DFT results

1. Re3P4 (No. 12): r2SCAN meta-GGA bulk modulus B0 194 GPa
2. Sc3MnPd12 (P4/mmm): r2SCAN meta-GGA bulk modulus B0 159 GPa
3. C16H10BrNO2 (No. 2): r2SCAN+rVV10 bulk modulus B0 11 GPa
4. Mg6GaSn2 (No. 71): r2SCAN meta-GGA bulk modulus B0 46 GPa
5. Mo6Cr7 (No. 166): r2SCAN meta-GGA bulk modulus B0 272 GPa
6. FrP3O8 (P-3): r2SCAN meta-GGA bulk modulus B0 52 GPa
7. Sr2ScMoO6 (No. 14): r2SCAN+U bulk modulus B0 161 GPa
8. PdPt2Ga2 (No. 166): r2SCAN meta-GGA bulk modulus B0 180 GPa
9. TaNb14Sn (P4/mmm): r2SCAN meta-GGA bulk modulus B0 172 GPa
10. C8H10FeO4 (No. 2): r2SCAN+rVV10 bulk modulus B0 18 GPa
11. Sr2RhGa (R3m): r2SCAN+rVV10 bulk modulus B0 30 GPa
12. CoSbP (P21/c): r2SCAN meta-GGA bulk modulus B0 136 GPa